Crystal  Space group  System  Functional  Remark  Result
VPtSe3Te  Pm  two-dimensional structure, 2 layers  HSE03  -  maximum atom-resolved spin moment 1.420 μB
Pt2AuCu  R-3m  -  DFT (PBEsol)  -  ΔE_f -0.07 eV atom⁻¹
thortveitite-type In2Ge2O7  C2/m  Pd substituting for Ge, 1 in 6  DFT (PBEsol)  -  substitution energy E_sub 6.03 eV
ScTiIrNi intermetallic  F-43m  -  rev-vdW-DF2  -  calculated VBM–CBM gap 0.00 eV
MgMnC2O6  R-3  copper dopant on a manganese site, 1 in 4  TASK  doubtful: the moment doesn't fit the electron count, so bands are partly filled on this k-mesh  net spin magnetisation per cell 15.9 μB; maximum atom-resolved spin moment 4.657 μB
Ga7As6Sb  Cm  -  r2SCAN+rVV10  -  calculated maximum gap around the Fermi energy 0.556 eV; calculated E_LUMO − E_HOMO 0.556 eV
VMo6 intermetallic  R-3m  (10-11) face, 11.2 Å film  SevenNet-0 (machine-learned potential)  -  surface energy σ 3.00 J/m2
Al8AsP3Sb4  C2  -  rSCAN  doubtful: it includes the strain energy of another functional's geometry  ΔE_f -0.47 eV atom⁻¹
NiCu4Al2 intermetallic  R3m  (11-20) face, 6.6 Å film  EAM (force field)  -  surface energy σ 1.55 J/m2
calcium rhodium nitride (CaRhN)  P4/mmm  -  BLYP  -  electronic density of states near the Fermi level (within about 0.2 eV) 0.443 states/eV per atom; average band velocity magnitude at E_F 6.303 10⁵ m/s
TiTa6W5 intermetallic  Immm  -  optB86b-vdW  -  electronic density of states near the Fermi level (within about 0.4 eV) 0.919 states/eV per atom
In6Ga2TeSe7  Cm  two-dimensional structure, 1 layer  HSE06+D3  doubtful  conduction band minimum below the vacuum level 3.92 eV